{"compound": "SiAsS", "space_group": "No. 2", "system": "electron carriers", "method": "HSE06 + SOC", "thermoelectric power (TEP) at 600 K with doping of 1e+18 per cubic centimetre [uV/K]": -607, "thermoelectric power (TEP) at 600 K with doping of 1e+19 per cubic centimetre [uV/K]": -409, "thermoelectric power (TEP) at 600 K with doping of 1e+20 per cubic centimetre [uV/K]": -218, "thermoelectric power (TEP) at 600 K with doping of 1e+21 per cubic centimetre [uV/K]": -77}
{"compound": "Pd(AsF6)2", "space_group": "P-1", "system": "electrons", "method": "r²SCAN + SOC", "remark": "The undoped crystal's own electrons and holes change the coefficient by 10 μV/K or more up to 10¹⁸ per cm³ at 600 K and up to 10¹⁹ at 900 K, and the second set's often at heavier doping and lower temperature too. Those values hang on the gap, and on giving electrons and holes the same relaxation time. r2SCAN usually makes a gap too narrow. HSE06 gives these bands a gap of 2.97 eV; The electrons are so heavy that they may hop rather than move in bands, which the calculation assumes", "thermoelectric power (TEP) at 600 K with doping of 1e+18 per cubic centimetre [uV/K]": -770, "thermoelectric power (TEP) at 600 K with doping of 1e+19 per cubic centimetre [uV/K]": -593, "thermoelectric power (TEP) at 600 K with doping of 1e+20 per cubic centimetre [uV/K]": -395, "thermoelectric power (TEP) at 600 K with doping of 1e+21 per cubic centimetre [uV/K]": -191}